Simulation summary

We ran HSE06 on the N-Na pair (N_O–Na_Zn) in B4 zinc oxide (charge +2, spin 1, about C1 symmetry, nucleus: Zn with 3 O at 1.92 to 1.94 Å and 1 N at 2.10 Å, 2.1 Å from the atom with the most spin) and found that its eQV_zz/h (⁶⁷Zn) is 34.7 MHz, its EFG asymmetry parameter η is 0.17, its N↑ − N↓ in the atom's Voronoi cell is 0.053 electrons, its spin-up minus spin-down s occupation in the atom's PAW sphere is 0.003 electrons, its site-projected net spin of p character (PAW sphere) is 0.021 electrons and its d contribution to the site's PAW-sphere spin magnetisation is 0.026 electrons.